Computed values

compound	system	method	remark	result
bare Ru(10-10) surface	etch step HBr(g) → Br (on 2 Ru) + H (on 3 Ru) (HBr breaking its H-Br bond), 0.92 nm² slab cell	rev-vdW-DF2//r²SCAN+rVV10	not checked against measurements; its electronic state is in doubt; r2SCAN+rVV10's magnetism here may be an artefact	ΔE from the separated reactants to the product -2.49 eV
methylated a-SiO2 representing SiOCH, with surface densities of 2.8 nm⁻² for Si-CH3 and 1.4 nm⁻² for OH	reaction OctSH → C8H17S* + H* (by S-H scission, opening one of the surface's Si-O bonds; OctSH = 1-octanethiol), in-plane cell area 2.90 nm²	rev-vdW-DF2//r²SCAN+rVV10	not checked against measurements; one patch of a glass that a learned potential made; the slab may have a lower form	ΔE, separated reactants → adsorbed products -0.38 eV